crystal, space group, case, method, remark, formation energy E_f [eV]
HSbS2, P-1, "V(S)^0 defect (next to 1 Sb), 32-atom supercell, elemental reference states", r²SCAN+D3(BJ), -, 1.49
VNbO4, Pmma, "neutral vanadium self-interstitial, 24-atom supercell, elemental reference states", DFT-PBEsol, -, 3.67
Cd6STe5, P3m1, "neutral Cd vacancy (site 4 of 6), 36-atom cell, from the pure elements", r²SCAN+D3(BJ)-ATM, doubtful: it includes the strain energy of another functional's geometry, 2.91
Y2Ru3RhSi4, P-4m2, "neutral Si interstitial, 30-atom cell, from the pure elements", optPBE-vdW, doubtful: it includes the strain energy of another functional's geometry, 3.01
FePd2Cu, P4/mmm, "V(Pd)^0 defect, 32-atom supercell, elemental reference states", DFT-PBEsol, -, 2.03
NbW6Mo, P4/mmm, "Mo(Nb)^0 defect, 32-atom supercell, elemental reference states", DFT-HSE06, doubtful: it includes the strain energy of another functional's geometry, 0.37
MgTaIr2, P4/mmm, "neutral Ta-on-Mg antisite, 32-atom cell, from the pure elements", MACE-MPA-0 (machine-learned potential), -, -0.10
ScRhCu4, F-43m, "Rh(Cu)^0 defect, 24-atom supercell, elemental reference states", MS-B86bl, doubtful: it includes the strain energy of another functional's geometry, -0.05